First-principles data

With DD-RSH-CAM, we obtain for a hafnium-for-zinc substitution in Zn₄SeS₃ (space group No. 215) (alloy with ordered site occupancies) a d_NN(Hf–S) at q = +2 of 2.40 angstrom, an off-center distance of the Hf dopant, charge state +2 of 0.03 angstrom, a d_NN(Hf–S) at q = +1 of 2.45 angstrom, an off-center distance of the Hf dopant, charge state +1 of 0.07 angstrom, a d_NN(Hf–S) at q = 0 of 2.41 angstrom and an off-center distance of the Hf dopant, charge state 0 of 0.42 angstrom.